DFT results

HgMgO4Pt in Imma | r2SCAN | ΔE_f: -1.26 eV atom⁻¹
K2Na2SSe in P4mm | r2SCAN+rVV10 | average K Bader charge: 0.78 e | average Na Bader charge: 0.81 e | average Se Bader charge: -1.58 e | average S Bader charge: -1.61 e
AgBaScTe3 in P21/m | r2SCAN+rVV10 | volume: 31.0 A^3/atom
B6Ir9Y2 in P6/mmm | r2SCAN | minimum Ir–B interatomic distance: 2.15 angstrom | minimum Y–Ir interatomic distance: 3.03 angstrom